{"formula": "the gas-phase dissociative ionization e⁻ + Ru(C4H6)(CO)2 → Ru(CO)2 + 1,3-C4H6⁺ + 2 e⁻", "case": "ligand: butadiene", "xc": "ωB97M-V//ωB97X-D3(BJ)", "remark": "not checked against measurements", "thermodynamic threshold energy at 0 K [eV]": 11.44}
{"formula": "Al at the Σ19 symmetric tilt grain boundary of bcc Mo with boundary plane (116) and tilt axis [1-10]", "case": "solute coverage of one atom per 0.61 nm²", "xc": "PBEsol", "remark": "the same calculation in r2SCAN missed its lab check", "minimum segregation energy over all sites, relative to a substitutional site in bulk Mo (negative if bound) [eV]": -0.59}